Computed values

At the Boltzmann equation in r2SCAN+rVV10, with Y's mass set to 45 level, LiY3MgAs4 in R3m (temperature: 300, mass of: Y, mass: 45.0) shows a Tr(κ$_{ph}$)/3 at T = 300 K from the phonon Boltzmann equation at the r2SCAN level, with one atomic species assigned a different mass of 11.69 W/m·K, a maximum directional κ$_{L}$ at 300 K from the r2SCAN phonon Boltzmann transport equation with one element's mass modified of 12.59 W/m·K, a r2SCAN BTE phonon thermal conductivity κ$_{ph}$ in the direction of poorest heat conduction at 300 K, with one element assigned a different mass of 9.88 W/m·K, a lattice thermal conductivity anisotropy κ$_{max}$/κ$_{min}$ at 300 K with one element's mass changed (BTE, r2SCAN) of 1.27, a direction-averaged κ$_{L}$ at 300 K without isotope scattering (r2SCAN phonon BTE, modified atomic mass for one element) of 11.73 W/m·K and a r²SCAN BTE mode-averaged phonon linewidth normalized by frequency at 300 K with mass substitution on one element of 0.70 %.

According to Boltzmann equation in r2SCAN+rVV10, with Si's mass set to 118.7, Ag2MgSiTe4 in I-4 (temperature: 300, mass of: Si, mass: 118.7) has a Tr(κ$_{ph}$)/3 at T = 300 K from the phonon Boltzmann equation at the r2SCAN level, with one atomic species assigned a different mass of 0.88 W/m·K, a maximum directional κ$_{L}$ at 300 K from the r2SCAN phonon Boltzmann transport equation with one element's mass modified of 0.88 W/m·K, a r2SCAN BTE phonon thermal conductivity κ$_{ph}$ in the direction of poorest heat conduction at 300 K, with one element assigned a different mass of 0.88 W/m·K, a lattice thermal conductivity anisotropy κ$_{max}$/κ$_{min}$ at 300 K with one element's mass changed (BTE, r2SCAN) of 1.00, a direction-averaged κ$_{L}$ at 300 K without isotope scattering (r2SCAN phonon BTE, modified atomic mass for one element) of 0.88 W/m·K and a r²SCAN BTE mode-averaged phonon linewidth normalized by frequency at 300 K with mass substitution on one element of 4.24 %.

At the Boltzmann equation in r2SCAN, with Ir's mass set to 102.9 level, ZnIr2Se4 in Fd-3m (temperature: 300, mass of: Ir, mass: 102.9) shows a Tr(κ$_{ph}$)/3 at T = 300 K from the phonon Boltzmann equation at the r2SCAN level, with one atomic species assigned a different mass of 16.04 W/m·K, a maximum directional κ$_{L}$ at 300 K from the r2SCAN phonon Boltzmann transport equation with one element's mass modified of 16.04 W/m·K, a r2SCAN BTE phonon thermal conductivity κ$_{ph}$ in the direction of poorest heat conduction at 300 K, with one element assigned a different mass of 16.04 W/m·K, a lattice thermal conductivity anisotropy κ$_{max}$/κ$_{min}$ at 300 K with one element's mass changed (BTE, r2SCAN) of 1.00, a direction-averaged κ$_{L}$ at 300 K without isotope scattering (r2SCAN phonon BTE, modified atomic mass for one element) of 16.43 W/m·K and a r²SCAN BTE mode-averaged phonon linewidth normalized by frequency at 300 K with mass substitution on one element of 0.82 %.

At the Boltzmann equation in r2SCAN+rVV10, with Ta's mass set to 51 level, half-Heusler TaIrGe (temperature: 300, grain: 20, mass of: Ta, mass: 51.0) shows a Tr(κ$_{ph}$)/3 at T = 300 K from the phonon Boltzmann equation at the r2SCAN level, with one atomic species assigned a different mass of 45.42 W/m·K, a maximum directional κ$_{L}$ at 300 K from the r2SCAN phonon Boltzmann transport equation with one element's mass modified of 45.42 W/m·K, a r2SCAN BTE phonon thermal conductivity κ$_{ph}$ in the direction of poorest heat conduction at 300 K, with one element assigned a different mass of 45.42 W/m·K, a lattice thermal conductivity anisotropy κ$_{max}$/κ$_{min}$ at 300 K with one element's mass changed (BTE, r2SCAN) of 1.00, a direction-averaged κ$_{L}$ at 300 K without isotope scattering (r2SCAN phonon BTE, modified atomic mass for one element) of 46.51 W/m·K and a r²SCAN BTE mode-averaged phonon linewidth normalized by frequency at 300 K with mass substitution on one element of 0.33 %.